{"formula": "gas-phase reaction Si(OCH3)3(CH2CH2CH3) + Si(OH)(NH2)3 → Si(NH2)3(OSi(OCH3)2(CH2CH2CH3)) + CH3OH", "case": "second reactant: a molecular model of a silanol on nitride; surface modeled: silicon nitride", "xc": "ωB97X-D3(BJ)", "distance between the newly bonded Si and O atoms in the first product [Å]": 1.62, "Si-O Mayer BO (bond formed, product 1)": 1.20, "q_Hirshfeld(Si) at the reaction site in the first product [e]": 0.52, "H-O distance (new bond, second product) [Å]": 0.96, "Mayer bond order (MBO) of the newly formed H–O bond in the second product": 0.98}
{"formula": "[Ta(C5H7O2)(OH)4] (solvent: water)", "case": "octahedral, singlet, ligand bound by 2 carbonyl O; ligand, in any protonation state: acetylacetonate", "xc": "B3LYP-D4/C-PCM with no outer waters", "shortest bond length from Ta to the ligand's carbonyl O [Å]": 2.098, "longest bond length from Ta to the ligand's carbonyl O [Å]": 2.143, "shortest Ta–O(hydroxo) bond distance [Å]": 1.926, "d_max(Ta–OH) [Å]": 1.958}
{"formula": "gas-phase dissociation SiF3(OtBu) → SiF2(OtBu) + F", "xc": "ωB97M-V//ωB97X-D3(BJ)", "remark": "not checked against measurements", "energy required to break the bond at T = 0 K [eV]": 7.08}
{"formula": "F adsorbed on clean Al(110), coverage 6.7 nm⁻²", "case": "removal of one surface atom as AlF3(g), lateral cell area of 0.90 nm²", "xc": "RPBE//r2SCAN+rVV10", "remark": "not checked against measurements; a rebuilt layer, which a real surface needn't reach; an upper bound", "removal energy at the easiest site found, with any ligands taken from the surface [eV]": 1.40}
{"formula": "Ir(111) at a terrace loading of 3.9 O/nm²", "case": "etch step *IrO + *O → IrO2(g) (the Ir is an adatom, and takes O from the terrace), lateral cell area of 1.02 nm²", "xc": "rev-vdW-DF2//r2SCAN+rVV10", "remark": "not checked against measurements; a structure isn't fully relaxed", "reaction energy to the adsorbed product in its most stable configuration found [eV]": -0.23}
{"formula": "zirconium(III) nitride", "sg": "Fm-3m, No. 225", "case": "Na dissolved, chemical potentials bounded by the elemental phases or spontaneous vacancy formation, competing compounds not considered", "xc": "DFT-r2SCAN", "remark": "not checked against measurements", "activation energy for interstitial diffusion at equilibrium under Zr-rich conditions, referenced to the most stable site [eV]": 8.46, "activation energy for interstitial diffusion at equilibrium under N-rich conditions, referenced to the most stable site [eV]": 10.67}
{"formula": "gaseous B(vinyl)3", "case": "name: trivinylborane", "xc": "binary-encounter-Bethe (BEB) theory on Hartree-Fock orbitals with an ωB97M-V threshold", "remark": "not checked against measurements", "σ_ion (total, electron impact, 70 eV) [Å²]": 16.2, "σ_ion (total, electron impact, 100 eV) [Å²]": 15.7, "σ_ion (total, electron impact, 200 eV) [Å²]": 12.3, "σ_ion (total, electron impact, 500 eV) [Å²]": 7.14, "σ_ion (total, electron impact, 1000 eV) [Å²]": 4.31}
{"formula": "gas-phase reaction CH2CHNCH2 → CH2CNCH2 + H", "xc": "a collision-limit estimate on ωB97M-V//PBE0-D3(BJ) with Lindemann falloff", "remark": "not checked against measurements", "log10 of the upper limit to the rate constant in s⁻¹ at 300 °C in 100 Pa of N2": -19.0}
{"formula": "monoclinic HfO2", "sg": "P21/c", "case": "Si on Hf's site next to interstitial Cu, charge -1, C1 symmetry, local vibrational mode: the highest of 2, mainly a stretch of O-Si", "xc": "DFT-r2SCAN", "remark": "may lie within the host's longitudinal optical band", "fraction of the mode's kinetic energy on an O atom 1.68 Å from the defect's Si (larger fraction of 2 such atoms)": 0.61, "fraction of the mode's kinetic energy localized on the defect's Si atom": 0.17, "fraction of the mode's kinetic energy on an O atom 1.68 Å from the defect's Si (smaller fraction of 2 such atoms)": 0.06, "fraction of the mode's kinetic energy on one O atom 1.73 Å from the defect Si atom": 0.03}
{"formula": "gaseous CF2ICF2I", "case": "name: tetrafluoro-1,2-diiodoethane", "xc": "PBE0-D3(BJ)//ωB97X-D3(BJ)", "remark": "not checked against measurements", "adiabatic ionization potential with rearrangement of the cation [eV]": 9.27, "VEA [eV]": 0.82, "electron affinity (adiabatic, anion in loosely held pieces) [eV]": 2.06, "VDE of the anionic complex of weakly interacting fragments [eV]": 3.33}
{"formula": "Si-Si bond scission by HF2⁻(aq) at the SiH2-SiH2 unit of cyclo-SiH2(SiH2)4 (a molecular model of a-Si)", "case": "3 additional explicit H₂O, etchant at 1 mol L⁻¹, associative reaction path", "xc": "LC-ωPBE-D3(BJ)/SMD//B3LYP-D4", "remark": "this method missed its lab check; the change with temperature is unreliable; rough, as its top isn't a saddle", "log10 of the reaction rate per bond in 1/s from the Eyring equation at 80 °C with 1 M etchant": -4.1}
{"formula": "the reaction HCl* → Cl* + H* on Mo/Si-terminated tetragonal MoSi2(110)", "xc": "harmonic transition-state theory on rev-vdW-DF2", "remark": "this method missed its lab check on barriers; the saddle is mainly another motion than the bond's breaking", "log10(k_f/s⁻¹) at 200 °C": 12.9, "log10(k_f/s⁻¹) at 300 °C": 12.9, "log10(k_f/s⁻¹) at 400 °C": 12.9, "log10(k_rev/s⁻¹) at 300 °C, per site at unit coverages": 2.5, "log10 of the reactive sticking coefficient at 300 °C": 0.0}
{"formula": "O at the coincidence interface of Mo(110) with O-terminated α-quartz SiO2(0001)", "case": "solute at the most stable interstitial site, one per 1.19 nm², 17:6 coincidence cell, 4.7° rotation, SiO2 strained by -0.9% and -4.3%", "xc": "DFT-r2SCAN", "remark": "not checked against measurements; an idealized interface, with no sites tried inside the SiO2; the partner has distorted", "segregation energy relative to an interstitial site in bulk Mo (negative = favorable segregation) [eV]": -3.41}
{"formula": "perovskite-type BaTiO3 in which hafnium replaces 5 of the titanium atoms in 8 formula units", "case": "single SQS realization in space group Pm, no external stress, a ≤ b ≤ c in the pseudocubic frame", "xc": "DFT (LDA)", "remark": "the same calculation in PBEsol on the r2SCAN+rVV10 structure missed its lab check", "electronic contribution to the permittivity along a": 5.24, "ion-clamped dielectric constant along b": 5.10, "clamped-ion dielectric constant in the c direction": 5.10}
{"formula": "uncovered (111) face of copper", "case": "surface Cu atom (bonded to 9 Cu, and to P of the adsorbate; 0.1 Å above the adsorbate-free surface's top heavy atom) beside intact adsorbed PMe3, adsorption density 1.14 nm⁻²", "xc": "r2SCAN+rVV10", "min. Cu-Cu bond distance [Å]": 2.54, "Cu-Cu bond length (max) [Å]": 2.59, "substrate–adsorbate bond distance d(Cu–P) [Å]": 2.23}
{"formula": "reaction Ru(cyclo[CH2CHCHCHCHCH])(cymene)* → Ru(cymene)* + cyclo[CH2CHCHCHCHCH]* on Ru(10-15)", "case": "cymene: p-cymene", "xc": "r2SCAN+rVV10//rev-vdW-DF2", "remark": "the same calculation in rev-vdW-DF2 missed its lab check", "activation energy from the adsorbed reactant [eV]": 0.43}